| Compound | Space group | System | Functional | Remark | Result |
|---|---|---|---|---|---|
| wz-Al₀.₈₃Sc₀.₁₇N with a cation-site La concentration of 4.17% | - | zero stress, one Al₃₈Sc₈La₂N₄₈ special quasirandom structure (SQS) | r²SCAN+rVV10 | - | crystallographic density 3.567 g cm⁻³; effective polar phonon frequency for E ⊥ c 601 1/cm; effective polar phonon frequency (∥ c) 521 1/cm |
| Ge-doped monoclinic Hf₀.₅Zr₀.₅O₂ (P21/c) with 3.12% of cation sites doped and uncompensated O vacancies on 1.56% of O sites | - | zero stress, one Zr₁₆Hf₁₅GeO₆₃ special quasirandom structure (SQS) | r²SCAN+rVV10 | - | crystallographic density 7.800 g cm⁻³; effective polar phonon frequency 347 1/cm |
| monoclinic ZrO₂ of space group P21/c doped with La at a 3.12% cation-site fraction and F at a 1.56% anion-site fraction | - | zero stress, one Zr₃₁LaO₆₃F special quasirandom structure (SQS) | r²SCAN+rVV10 | - | crystallographic density 5.848 g cm⁻³; effective polar phonon frequency 341 1/cm |
| tetragonal (P42/nmc) phase of Hf₀.₅Zr₀.₅O₂ doped with Zn on 3.12% of cation sites, with 1.56% of the O sites vacant for charge compensation | - | zero stress, one Zr₁₆Hf₁₅ZnO₆₃ special quasirandom structure (SQS) | r²SCAN+rVV10 | - | crystallographic density 8.123 g cm⁻³; effective polar phonon frequency 184 1/cm |
| polar orthorhombic (Pca21) Hf0.5Zr0.5O2 with La on 6.25% of the cation sites and P on 6.25% of the cation sites | - | stress-free, one quasi-random Hf14Zr14La2P2O64 cell | r²SCAN+rVV10 | the polar phase is strongly distorted; a more distorted form of the stress-free polar phase is lower | crystallographic density 7.740 g cm⁻³; effective polar phonon frequency 221 1/cm |
| rhodium silicide | Pnma, No. 62 | site-exchange disorder, LRO parameter 0.76, ordered = 1, random = 0 | PBEsol | the lattice partly rebuilt itself on relaxing; a cell changed shape, which a film might not allow | volumetric mass density 7.78 g cm⁻³; volume change relative to the perfect crystal with the same number of lattice sites (uncertainty at least 0.5 percentage points) 3.5 % |
| Sn-doped monoclinic Hf₀.₅Zr₀.₅O₂ (P21/c) with 37.5% of cation sites substituted | - | zero stress, one Sn₁₂Hf₁₀Zr₁₀O₆₄ special quasirandom structure (SQS) | r²SCAN+rVV10 | the monoclinic phase is strongly distorted | crystallographic density 7.587 g cm⁻³; effective polar phonon frequency 299 1/cm |
| AlN (wurtzite), Mg content 16.7% and Si content 16.7% of cation sites | - | (0001) film, ε_xx = ε_yy = +3%, single SQS cell (Al₃₂Mg₈Si₈N₄₈) | r²SCAN+rVV10 | - | crystallographic density 3.104 g cm⁻³; effective polar phonon frequency for E ⊥ c 598 1/cm; effective polar phonon frequency (∥ c) 570 1/cm |
| AlN (wurtzite), Zn content 8.33% and Zr content 8.33% of cation sites | - | (0001) film, ε_xx = ε_yy = -1%, single SQS cell (Al₄₀Zn₄Zr₄N₄₈) | r²SCAN+rVV10 | - | crystallographic density 3.835 g cm⁻³; effective polar phonon frequency for E ⊥ c 641 1/cm; effective polar phonon frequency (∥ c) 542 1/cm |
| solid HfSn(OtBu)6 | - | P3 molecular crystal, primitive cell of 3 formula units | rev-vdW-DF2 | - | dens. 1.604 g cm⁻³; lattice constant a 16.893 Å; lattice constant c 9.246 Å |
| tetragonal ZrO₂ in P42/nmc with Al at 6.25% of the cation sites, compensating O vacancies at 1.56% and non-compensating O vacancies at 3.12% of the O sites | - | zero stress, one Zr₃₀Al₂O₆₁ special quasirandom structure (SQS) | r²SCAN+rVV10 | - | crystallographic density 5.918 g cm⁻³; effective polar phonon frequency 234 1/cm |
| solid Zn3(C6H12NO)3(Me)3 (C6H12NO has SMILES CC([O-])=NC(C)(C)C) | - | crystal of discrete molecules packed in P1̄, 2 f.u. in the primitive cell | rev-vdW-DF2 | - | dens. 1.426 g cm⁻³ |
| Sn-doped monoclinic Hf₀.₅Zr₀.₅O₂ (P21/c) with 6.25% of cation sites substituted | - | epitaxially strained to the (001) plane of the polar phase at -2% biaxial strain, in its own lowest-energy orientation, single Hf₁₅Zr₁₅Sn₂O₆₄ SQS | r²SCAN+rVV10 | - | crystallographic density 8.178 g cm⁻³; effective polar phonon frequency 364 1/cm |
| wz-AlN with a cation-site In concentration of 16.7% | - | (0001) film, ε_xx = ε_yy = -3%, single SQS cell (Al₄₀In₈N₄₈) | r²SCAN+rVV10 | - | crystallographic density 4.344 g cm⁻³; effective polar phonon frequency for E ⊥ c 674 1/cm; effective polar phonon frequency (∥ c) 625 1/cm |
| Mn-doped monoclinic Hf₀.₅Zr₀.₅O₂ (P21/c) with Mn on 6.25% of cation sites and charge-compensating vacancies on 3.12% of O sites | - | zero stress, one Hf₁₅Zr₁₅Mn₂O₆₂ special quasirandom structure (SQS) | r²SCAN+rVV10 | - | crystallographic density 7.708 g cm⁻³; effective polar phonon frequency 345 1/cm |
| Hf₀.₅Zr₀.₅O₂ (Pca2₁) doped with Ce at 6.25% of the cation sublattice | - | (001) film, ε_xx = ε_yy = -3%, single SQS cell (Hf₁₅Zr₁₅Ce₂O₆₄) | r²SCAN+rVV10 | - | crystallographic density 8.498 g cm⁻³; effective polar phonon frequency 325 1/cm |
| Ge-doped polar orthorhombic (Pca2_1) ZrO₂ with Ge on 3.12% of the cation sites and uncompensated vacancies on 1.56% of the O sites | - | zero stress, one Zr₃₁GeO₆₃ special quasirandom structure (SQS) | r²SCAN+rVV10 | - | crystallographic density 5.969 g cm⁻³; effective polar phonon frequency 301 1/cm |
| Ni₅Al₃ (amorphous) | - | melt-quench model | PBEsol | a learned potential made the glass | mass-to-volume ratio m/V 6.62 g cm⁻³; volume change from the Cmmm crystal with as many atoms (uncertain by 0.5 points or more) 4 % |
| tantalum disilicide | P6₂22, No. 180 | randomly located silicon vacancy defects (V_Si), 5.8 defects per 100 lattice sites, i.e. 9% of the Si sublattice | PBEsol | - | volumetric mass density 9.06 g cm⁻³; volume change relative to the perfect crystal with the same number of lattice sites (uncertainty at least 0.5 percentage points) -1.0 % |
| tetragonal (P42/nmc) phase of ZrO₂ doped with Cd on 3.12% of cation sites, with 1.56% of the O sites vacant for charge compensation | - | zero stress, one Zr₃₁CdO₆₃ special quasirandom structure (SQS) | r²SCAN+rVV10 | - | crystallographic density 6.094 g cm⁻³; effective polar phonon frequency 212 1/cm |
| wurtzite GaN with Y on 33.3% of the cation sites | - | (0001) film at -1% biaxial strain, one quasi-random Ga32Y16N48 cell | r²SCAN+rVV10 | - | crystallographic density 5.703 g cm⁻³; effective polar phonon frequency for E ⊥ c 489 1/cm; effective polar phonon frequency (∥ c) 416 1/cm |
| cobalt | P6₃/mmc, No. 194 | C atoms dispersed at random in the lattice interstices, 3.1 for every 100 sites of the host lattice, starting from ferromagnetic order | PBEsol | - | volumetric mass density 9.35 g cm⁻³; volume change relative to the perfect crystal with the same number of lattice sites (uncertainty at least 0.5 percentage points) 1.9 % |
| wurtzite Al₀.₆₇Sc₀.₃₃N with Zn on 12.5% of the cation sites and compensating vacancies on 4.17% of the N sites | - | zero stress, one Al₂₆Sc₁₆Zn₆N₄₆ special quasirandom structure (SQS) | r²SCAN+rVV10 | - | crystallographic density 3.622 g cm⁻³; effective polar phonon frequency for E ⊥ c 569 1/cm; effective polar phonon frequency (∥ c) 440 1/cm |
| wurtzite GaN with Mg on 8.33% of the cation sites and Sn on 8.33% of the cation sites | - | stress-free, one quasi-random Ga40Mg4Sn4N48 cell | r²SCAN+rVV10 | - | crystallographic density 5.958 g cm⁻³; effective polar phonon frequency for E ⊥ c 540 1/cm; effective polar phonon frequency (∥ c) 508 1/cm |